We ran DFT-r2SCAN on the (100) surface of NaAgF2 (C2/m) (10.9 Å film) and found that its electron affinity χ is 3.7 eV.
When a thin film exposing the (010) face of MgCaO₂ (thickness of about 9 Å, with substitution of the outermost Mg by Zn) is calculated with DFT-PBEsol, the electron affinity χ is 1.8 eV.